gaseous YF2, name: yttrium difluoride | ωB97M-V//ωB97X-D3(BJ) | contribution of yttrium 5s atomic orbitals to the molecular orbital that loses an electron on vertical ionization: 71 % | contribution of yttrium 4d atomic orbitals to the molecular orbital that loses an electron on vertical ionization: 13 % | contribution from outside the free atoms' occupied shells to the orbital emptied by vertical ionisation: 15 % | root-mean-square (RMS) radius of the orbital from which the electron is removed in vertical ionization: 2.0 Å
bare Cu(111), reaction Si(nPr)(OMe)3 → Si(nPr)(OMe)2* + OMe* (Si(nPr)(OMe)3 = trimethoxy(propyl)silane), 1.48 nm² cell, gas at 10 Pa | transition-state theory on r2SCAN+rVV10 (remark: this method missed its lab check on sticking probabilities) | log10 of the first-order pre-exponential factor for reaction of the adsorbed species in s⁻¹ at 250 °C: 11.6 | common logarithm of the forward reaction rate coefficient (per second, from the adsorbed state) at 250 °C: 1.1
Y-substituted wurtzite GaN (8.33% cation-site substitution), zero pressure, one Ga$_{44}$Y$_4$N$_{48}$ SQS, single-domain state | r2SCAN (remark: the same calculation in r2SCAN+rVV10 missed its lab check) | piezoelectric strain constant d$_{33}$: 4.6 pm/V | piezoelectric strain constant d$_{31}$: -2.1 pm/V | piezoelectric strain constant d$_{15}$: -3.4 pm/V | effective piezoelectric coefficient d33,f of a clamped film along c: 3.22 pm/V
bare monoclinic HfO2(001), ordered monolayer of the carboxylic acid C13H26O2 (R-COOH → RCOO* + H*, R = dodecyl, H* on a surface anion), 3.79 molecules per nm², 1 per cell | rev-vdW-DF2 (remark: this kind of calculation missed its lab check; such tilts were far too large; includes a rearrangement of the surface) | angle between the chain axis and the surface normal: 49 degrees
polar Pca2₁ HfO$_2$ with cation-site fractions of 3.12% In and 3.12% Ta, unstressed, disorder represented by a single Hf$_{30}$InTaO$_{64}$ quasirandom cell | HSE06 | ε$_r$^S (static, mean): 21.1 | ε$_{aa}$(0) at fixed strain, a being the long axis: 18.6 | b-axis static k value at fixed strain: 22.9 | clamped static relative permittivity along the polar axis c: 21.7
methylated a-SiO$_2$ (SiOCH model) with 2.8 Si-CH$_3$ and 1.4 OH per nm², reaction CF3COOH → C2HO2F3(CH3)* (in which the surface's Si-C bond parts, with what it took from the surface in brackets), 10 Pa gas pressure, 1.45 nm² cell | transition-state theory on r2SCAN+rVV10 (remark: this method missed its lab check on sticking probabilities; one patch of a glass that a learned potential made; the slab may have a lower form; with estimated vibrations) | log10 of the net turnover frequency in s⁻¹ at 150 °C, neglecting competing reactions: -24.2 | log10 of the net turnover frequency in s⁻¹ at 250 °C, neglecting competing reactions: -19.9 | log10 of the net turnover frequency in s⁻¹ at 350 °C, neglecting competing reactions: -16.8 | log10 of the net turnover frequency in s⁻¹ at 450 °C, neglecting competing reactions: -14.7
Mo in place of one Ru atom 4.2 Å below the Ru(0001) surface | r2SCAN+rVV10 on rescaled rev-vdW-DF2 geometries (remark: the same calculation in rev-vdW-DF2 missed its lab check on pure metals) | substitutional formation energy E$_{form}$ (Mo supplied by solid molybdenum, Ru removed to solid ruthenium): -0.20 eV
In-Ga-Zn oxide (amorphous, 4:2:3 metal atomic ratio), In atom (bonded to 5 O at 2.04 to 2.24 Å), defect-free quenched configuration #6 | LAK on r2SCAN geometries (remark: such values missed their lab check, which had only other elements; a learned potential made the glass; the sign means little, as η is near 1) | ¹¹⁵In C_Q: 257 MHz
monoclinic gallium oxide, N in an interstitial position (N$_{\mathrm{i}}$), charge +2, spin 1/2, about C1 symmetry, nucleus: Ga with 6 O at 1.91 to 2.17 Å, 3.28 Å from the atom with the most spin | HSE06 (remark: the isotropic part lacks core polarization) | ⁶⁹Ga A-tensor eigenvalue of least magnitude: 26.0 MHz | middle principal value of A(⁶⁹Ga) by magnitude: 26.2 MHz | ⁶⁹Ga principal hyperfine coupling constant (largest in magnitude): 36.2 MHz
F–Si(100)(2×1) with one Si–F bond per dimer atom, Cl atom (in BCl2; bonded to B; one of 2 alike) of reacted BCl3 (split into BCl2F (with F from the slab, with no bond to the surface) and Cl (on Si)), surface coverage 0.85 nm⁻² | r2SCAN+rVV10 (remark: other products may be lower) | Cl–B bond length: 1.74 Å | height relative to the topmost heavy atom of the surface before adsorption: 2.2 Å
SnCl$_4$ + Si$_2$H$_6$ → Sn(SiH$_3$)Cl$_3$ + SiH$_3$Cl (silylation, gas phase) | r2SCAN-D4//ωB97X-D3(BJ) (remark: not checked against measurements) | enthalpy of the singlet transition state relative to the separated reactants at 298 K: 153.1 kJ mol⁻¹
single Pt adatom on suspended single-layer 1H-MoS$_2$ in which one vertical S pair is replaced by O | rev-vdW-DF2 on r2SCAN+rVV10 geometries (remark: the same calculation in r2SCAN+rVV10 missed its lab check) | penetration transition-state energy vs. free atom: 1.05 eV | energy of the penetration transition state referenced to the adatom on the pristine sheet: 4.13 eV
polar Pca2₁ Hf$_{0.5}$Zr$_{0.5}$O$_2$ with cation-site fractions of 6.25% Ba and 12.5% Ta, unstressed, disorder represented by a single Hf$_{13}$Zr$_{13}$Ta$_4$Ba$_2$O$_{64}$ quasirandom cell | LDA | ε$_r$^S (static, mean): 24.8 | ε$_{aa}$(0) at fixed strain, a being the long axis: 22.4 | b-axis static k value at fixed strain: 27.3 | clamped static relative permittivity along the polar axis c: 24.6
the reaction H2O* + O* → 2 OH* on Mo/N-terminated β-Mo2N(001) | r2SCAN+rVV10//rev-vdW-DF2 (remark: not checked against measurements) | surface reaction energy ΔE, each adsorbate in its own cell: -0.37 eV
a-SiOₓ, x = 1.5, with a single Zn interstitial, charge state +2, ground-state site in each structural model, averaged over models | r2SCAN (remark: the glass is a bond-switching model) | total magnetisation: 0 μB
H$_2$* + Br* → HBr* + H* step on the Si-terminated (110) facet of Mo$_3$Si | rev-vdW-DF2 | H–H distance at the transition state (breaking bond): 4.16 Å | d(H–Br) at the transition state for the incipient bond: 1.45 Å | absolute value of the transition-state imaginary frequency, frozen slab: 129 cm⁻¹ | net Bader charge of the adsorbate at the transition state: -0.28 e | zero-point energy correction to the forward activation energy: -0.07 eV